RhAuBi6 (C2/m) | r²SCAN+rVV10 | heat of formation: -0.04 eV atom⁻¹
Ba<sub>3</sub>Fe<sub>2</sub>TiO<sub>9</sub> (P-3m1) | r²SCAN+U | heat of formation: -2.60 eV atom⁻¹